BaSrMnS3 (Pnma); r²SCAN+rVV10; hole effective mass along the c axis 6.6 mₑ; a-axis hole effective mass 8.9 mₑ; effective mass of holes in the b direction 24 mₑ
monoclinic AlMgO5P (P2_1/c, no. 14); r²SCAN; m* of holes at 24° from the c-axis 4.3 mₑ; effective mass of holes in the b direction 5.6 mₑ; mh* (24° from a*) 6.4 mₑ
orthorhombic As4Be3K2Si (C222, no. 21); r²SCAN; hole effective mass along the c axis 0.26 mₑ; a-axis hole effective mass 0.27 mₑ; effective mass of holes in the b direction 18 mₑ
monoclinic sodium yttrium double sulfate (NaY(SO4)2) (P2_1/m, no. 11); r²SCAN; a-axis hole effective mass 1.9 mₑ; hole effective mass perpendicular to the ab plane 27 mₑ
SrSeO3 (P21/c); r²SCAN+rVV10; mh* (16° from a*) 2.2 mₑ; effective mass of holes in the b direction 13 mₑ; m* of holes at 16° from the c-axis 16 mₑ
triclinic C7H11Cl3O (P-1, no. 2); r²SCAN+rVV10; m* of holes at 10° from the normal to (001) 21 mₑ
triclinic H14N4O8S2 (P-1, no. 2); r²SCAN+rVV10; hole mass 6° off [1−1−1] 5.1 mₑ; hole mass 19° off [1−11] 12 mₑ; hole mass 13° off [110] 29 mₑ
orthorhombic F6NO2Os (Cmmm, no. 65); r²SCAN+rVV10; effective mass of holes in the b direction 21 mₑ
WF5 (C2/c); r²SCAN+U+rVV10; hole mass 2° off [101] 3.7 mₑ; hole mass 17° off [10−1] 12 mₑ; effective mass of holes in the b direction 45 mₑ
trigonal Br6Cd2Co (P-31m, no. 162); r²SCAN+U+rVV10; mh* (ab plane) 3.3 mₑ; hole effective mass along the c axis 12 mₑ
orthorhombic dicesium chromium tetrachloride (Cs2CrCl4) (Cmce, no. 64); r²SCAN+U+rVV10; effective mass of holes in the b direction 1.3 mₑ; hole effective mass along the c axis 1.4 mₑ
orthorhombic bismuth chromite; r²SCAN+U; hole effective mass along the c axis 0.95 mₑ; effective mass of holes in the b direction 1.5 mₑ; a-axis hole effective mass 1.7 mₑ
monoclinic CoMnO3 (C2/m, no. 12); r²SCAN+U; effective mass of holes in the b direction 2.5 mₑ; m* of holes at 3° from the c-axis 4.1 mₑ; mh* (3° from a*) 12 mₑ
MgV2O6 (C2/c); r²SCAN; mh* (2° from a*) 1.9 mₑ; effective mass of holes in the b direction 2.2 mₑ; m* of holes at 2° from the c-axis 21 mₑ
monoclinic AsCsF4O (P2_1/c, no. 14); r²SCAN; a-axis hole effective mass 11 mₑ
monoclinic BeMnO5Pa (C2/c, no. 15); r²SCAN+U; hole mass 8° off [10−1] 3.2 mₑ; hole mass 8° off [101] 4.1 mₑ; effective mass of holes in the b direction 4.8 mₑ
Rb3AcSb2O6 (P-3m1); r²SCAN; mh* (ab plane) 1.9 mₑ; hole effective mass along the c axis 1.5 mₑ
rhombohedral zinc dinitrate (Zn(NO3)2) (R3, no. 146); r²SCAN+rVV10; mh* (ab plane) 2.4 mₑ
monoclinic MoO6Sr2Zn (P2_1/c, no. 14); r²SCAN; effective mass of holes in the b direction 0.98 mₑ; m* of holes at 2° from the a-axis 1.1 mₑ; m* of holes at 2° from the normal to (001) 1.3 mₑ
monoclinic Bi2Na3S6Tm (C2/m, no. 12); r²SCAN; m* of holes at 2° from the a-axis 0.35 mₑ; effective mass of holes in the b direction 0.81 mₑ; m* of holes at 2° from the normal to (001) 2.1 mₑ
monoclinic AmBr2F (Cm, no. 8); r²SCAN+rVV10; a-axis hole effective mass 6.9 mₑ; effective mass of holes in the b direction 16 mₑ
monoclinic PuSe4Tl4 (C2/m, no. 12); r²SCAN+rVV10; m* of holes at 6° from the a-axis 0.70 mₑ; effective mass of holes in the b direction 0.72 mₑ; m* of holes at 6° from the normal to (001) 2.3 mₑ
ZnTiSiO5 (Cc); r²SCAN; mh* (11° from a*) 2.7 mₑ; effective mass of holes in the b direction 3.4 mₑ; m* of holes at 11° from the c-axis 9.2 mₑ
monoclinic C10H16N2O4 (P2_1/c, no. 14); r²SCAN+rVV10; m* of holes at 2° from the a-axis 19 mₑ; effective mass of holes in the b direction 39 mₑ